Simulation summary

## non-crystalline HfO₂ with 6.7 surface OH groups per square nanometer, reaction O-H* + Hf(NEtMe)4 → O-Hf(NEtMe)3* + HNEtMe (Hf(NEtMe)4 = tetrakis(ethylmethylamido)hafnium) at a full inhibitor layer of bis(dimethylamino)dimethylsilane (bound by SiMe2(NMe2)2 + H* → SiC4H12N* + C2H7N; 1.7 per nm²), 1.19 nm² cell
optB88-vdW//r2SCAN+rVV10 results
remark: not checked against measurements; a surface atom is drawn up, over an unknown barrier; an unconfirmed saddle; one patch of a glass that a learned potential made
transition-state level, with the zero of energy at the separated reactants: 0.40 eV
shift of the transition-state energy by the inhibitor, inhibited less uninhibited surface, each at its best site: 2.58 eV

## clean TiN(100), reaction [C8H18O3P]* + Ru(tmm)(CO)3 → [C8H18O3P]Ru(tmm)(CO)2* + CO (Ru(tmm)(CO)3 = tricarbonyl(trimethylenemethane)ruthenium) at a full inhibitor layer of octylphosphonic acid (bound by OctPO3H2 → PC8H18O3* + ½ H2; 5.0 per nm²), less one molecule per cell,, 1.78 nm² cell
rev-vdW-DF2//r2SCAN+rVV10 results
remark: not checked against measurements; from a constrained structure, not a true saddle
transition-state level, with the zero of energy at the separated reactants: 3.64 eV

## 0.25 ML O(hcp)/Ru(0001) in the (2×2) phase, reaction HfCl4 → HfCl3* + Cl* at a full inhibitor layer of (dimethylamino)trimethylsilane (bound by SiMe3(NMe2) → SiC3H9* + C2H6N*; 1.1 per nm²), less one molecule per cell,, 1.76 nm² cell
rev-vdW-DF2//r2SCAN+rVV10 results
remark: not checked against measurements
transition-state level, with the zero of energy at the separated reactants: -2.02 eV
ΔE‡ (from the adsorbed state): 0.48 eV
shift of the transition-state energy by the inhibitor, inhibited less uninhibited surface, each at its best site: -0.12 eV
energy of the adsorbed products relative to the separated reactants: -2.28 eV